First-principles data

beta-silicon carbide, (110)-oriented surface, H-passivated thin film, t = 13.9 Å by TPSS => ionization potential 5.1 eV
BiSbSe₃, point defect Ti(Bi) in a sheet, 1-in-4 replacement by LAK (remark: doubtful: it includes the strain energy of another functional's geometry) => substitutional energy -1.9 eV